According to GLLB-SC, ordered Mg0.25Zn0.75S0.25Te0.25Se0.5 (Pmm2) has a calculated band gap Eg of 2.0 eV.

At the optB88-vdW level, ordered MgMo0.5W0.5Se4 (C2) shows a calculated band gap Eg of 0.0 eV.

At the hybrid DFT (HSE06) level, RbIn2ClBr2 (I4/mmm) (remark: without LO-TO splitting) shows a highest phonon wavenumber at q = 0 (without LO–TO splitting) of 106 cm^-1.

At the DFT-LDA level, Cr2Pt3 (I4/mmm) (in the unit cell of V2Pt3) shows a density of states within about 0.2 eV of the Fermi energy of 1.112 states/eV per atom and a largest single-site spin moment (m_max) of 0.000 μ_B.

According to hybrid DFT (HSE06), MgMnC2O6 (R-3) ((10-10) biaxial strain, ε = -1.5%) has a lattice parameter c of 15.18 angstrom, a volumetric mass density of 3.429 g/cm^3, an average nearest-neighbor distance of 1.447 angstrom, a minimum first-shell distance around Mn of 2.180 angstrom, a maximum distance from Mn to its first-shell neighbors of 2.209 angstrom and an ε⊥ (normal to the (10-10) plane) of 1.039 %.

At the r2SCAN+D3(BJ) level, ordered In2Se2.5S0.5 (Cm) (remark: without LO-TO splitting) shows a highest phonon wavenumber at q = 0 (without LO–TO splitting) of 292 cm^-1.

At the MACE-MPA-0 (machine-learned potential) level, PbAg2SiSTe3 (Cm) shows a volume of 30 Å^3/atom.

According to HSE12, Ge7C (Amm2) ((001) biaxial strain, ε = -1.6%) has a total energy per atom referenced to zero strain of 5.401 meV/atom and an average in-plane stress (σxx + σyy)/2 (tensile > 0) of -2.836 GPa.